compound	system	method	remark	lower limit of log10 of the uptake rate on W(110) over that on Si3N4 (250 °C)	lower limit of log10 of the uptake rate on W(110) over that on Si3N4 (400 °C)	lower limit of log10 of the uptake rate on W(110) over that on Si3N4 (550 °C)	upper limit of log10 of the uptake rate on W(110) over that on Si3N4 (250 °C)	upper limit of log10 of the uptake rate on W(110) over that on Si3N4 (400 °C)	upper limit of log10 of the uptake rate on W(110) over that on Si3N4 (550 °C)
bare W(110) versus amorphous Si3N4 with 4.3 NH2 and 4.3 NH per nm²	initial uptake of MoCl5 after the inhibitor 1-hexyne (100 Pa; a layer with a one-molecule gap in each cell wherever it stays), precursor partial pressure 10 Pa	transition-state theory on optB88-vdW//r2SCAN+rVV10 (no better than guessing on published processes)	r2SCAN+rVV10 missed its lab check on sticking probabilities; first steps on ideal surfaces, not a film's selectivity; one patch of a glass that a learned potential made; the limits are for a further step that takes 1 s or no time; the slab has a lower form; this approach missed its lab check on selectivity; uptake on Si3N4 may be too high; uptake on W(110) is rough	-11.1	-12.6	-13.1	-0.4	-1.3	-1.6